Calculated properties

α-cristobalite SiO2(101) with 4.9 single silanols per nm², etch step (*O)3Si(CH3) + HCl(g) → (*O)3SiCl + CH4(g) (HCl replacing CH3), 1.63 nm² cell by RPBE//r2SCAN+rVV10 (remark: r2SCAN+rVV10 missed its lab check on barriers) -> activation energy E_a with respect to the adsorbed reactant state 2.17 eV, transition-state energy minus the sum of the isolated reactant energies 2.10 eV, reverse barrier from the adsorbed products 2.88 eV
a-TiO2 with a surface OH coverage of 4.1 per nm², reaction BuPO3H2 → O2P(OH)Bu* + H* (by O-H scission; BuPO3H2 = butylphosphonic acid), 1.46 nm² of surface per supercell by r2SCAN+rVV10 (remark: this method missed its lab check on barriers; one patch of a glass that a learned potential made) -> reaction barrier from the adsorbed state 0.32 eV, transition-state level, with the zero of energy at the separated reactants -1.88 eV
hydroxylated wurtzite ZnO(0001) (5.6 bridging OH nm⁻²), reaction O-H* + O-GaEt2* → (O)2GaEt* + C2H6 (later ligand exchange; following O-H* + GaEt3 → O-GaEt2* + C2H6; the grafted Ga is bonded to one O and one OH of the surface), slab model with a 1.08 nm² lateral cell by r2SCAN+rVV10 (remark: this method missed its lab check on barriers; may be largely strain; the polar slab has an unscreened field) -> barrier height 1.32 eV, reverse barrier from the adsorbed products 0.90 eV
bare Ru(0001), reaction HfCp2Me2 → C12H15Hf* + H* (by C-H scission; HfCp2Me2 = bis(cyclopentadienyl)dimethylhafnium), 1.01 nm² cell by r2SCAN+rVV10 (remark: this method missed its lab check on barriers; a lower path may exist) -> reaction barrier from the adsorbed state 0.57 eV, transition-state level, with the zero of energy at the separated reactants -1.39 eV
Si0.5Ge0.5(100), with OH on each dimer's Si and H on its Ge, on alternate sides of the row, reaction Ge-H* + BuSH → Ge-SBu* + H2 (BuSH = butanethiol), 1.22 nm² of surface per supercell by rev-vdW-DF2//r2SCAN+rVV10 (remark: r2SCAN+rVV10 missed its lab check on barriers; one random arrangement of the alloy) -> reaction barrier from the adsorbed state 1.45 eV, transition-state level, with the zero of energy at the separated reactants 0.82 eV
clean (100)-oriented TiN surface, reaction PhSH → SPh* + H* (by S-H scission, with the H going to the surface's N; PhSH = benzenethiol), 1.16 nm² of surface per supercell by rev-vdW-DF2//r2SCAN+rVV10 (remark: r2SCAN+rVV10 missed its lab check on barriers) -> reaction barrier from the adsorbed state 0.18 eV, transition-state level, with the zero of energy at the separated reactants -0.85 eV
H-terminated Si(100)-(2×1) with one H per dimer atom, reaction Si-H* + ZrCl4 → Si-ZrCl3* + HCl (ligand exchange on a hydrogen-ended surface), slab model with a 1.18 nm² lateral cell by rev-vdW-DF2//r2SCAN+rVV10 (remark: not checked against measurements) -> energy barrier measured from the adsorbed state 1.59 eV, ΔE‡ measured from the infinitely separated reactants 1.16 eV, reverse barrier from the adsorbed products 0.19 eV, energetic span δE, max(E_j − E_i) with state j after state i, desorption included 1.76 eV
chlorine-terminated Si(001)-2×1 surface with one carbon atom just beneath the reaction site, reaction GeH4(g) + Cl* → H* + GeH3Cl(g) (exchange with a surface group; the two bonds swap partners) at a surface Si atom, slab model with a 2.36 nm² lateral cell by r2SCAN+rVV10 (remark: not checked against measurements) -> energy barrier measured from the adsorbed state 1.57 eV, ΔE‡ measured from the infinitely separated reactants 1.43 eV, reverse barrier from the adsorbed products 1.45 eV, energetic span δE, max(E_j − E_i) with state j after state i, desorption included 1.57 eV
clean (001) facet of m-WO3, ligand transfer O* + SOCl2 → O-SOCl* + Cl*, which hands Cl to a top W atom (originally bonded to 5 O), periodic surface cell, 1.08 nm² in area by HSE06-D3(BJ)//r2SCAN+rVV10 (remark: not checked against measurements) -> energy barrier from the adsorbed state 1.16 eV, relative energy of the transition state, with the separated reactants as zero 0.26 eV, overall energy barrier (largest energy rise from any state to any later state) 1.16 eV
Mo(110) clean surface, reaction OMe* → O* + CH3* (ligand's decomposition on a metal; following MeOH → OMe* + H), slab model with a 1.12 nm² lateral cell by r2SCAN+rVV10 (remark: a structure isn't fully relaxed) -> barrier height 1.28 eV, E_a,rev 2.85 eV
LiF(100) surface, ligand transfer F* + HCl → Cl* + HF, which hands Cl to a top Li atom (originally bonded to 5 F), periodic surface cell, 1.18 nm² in area by rev-vdW-DF2//r2SCAN+rVV10 (remark: r2SCAN+rVV10 missed its lab check on barriers; a lower path may exist) -> energy barrier from the adsorbed state 0.79 eV, relative energy of the transition state, with the separated reactants as zero 0.51 eV, reverse barrier from the adsorbed products 0.52 eV
LaF3(0001), ligand transfer F* + HCl → Cl* + HF, which hands Cl to a top La atom (originally bonded to 9 F), 1.33 nm² cell by ωB97M-V//r2SCAN+rVV10 (remark: r2SCAN+rVV10 missed its lab check on barriers) -> energy barrier from the adsorbed state 0.17 eV, relative energy of the transition state, with the separated reactants as zero -0.34 eV, reverse barrier from the adsorbed products 0.38 eV, highest overall barrier between any state and a later state, with the desorption step counted 0.50 eV